Simulation summary

formula, method, remark, result
Fm-3m ZrN(100) on R-3c Ga2O3(01-12), r2SCAN+rVV10 with HSE06 band edges, this method failed a lab check: a barrier's change between two metals on one substrate, barrier height ΦBn 0.09 eV; barrier height ΦBp 4.55 eV
largely disordered Sr3Ir on amorphous HfO2, DFT-r2SCAN, a learned potential made the glass; this method failed its lab check, effective work function (EWF) 3.446 eV